crystal; system; method; remark; thermodynamically stable charge state with EF at the 4H-SiC valence band maximum [e]; q(EF = EC), 4H-SiC [e]
C on Si's site with added H near the interface of nitrided SiO2 on 4H-SiC(11-20); interface 1, depth 0.9 Å on the 4H-SiC side; TASK; "one site in one model; shallow levels aren't counted; the passivant doesn't stay bonded at the defect"; 1; -1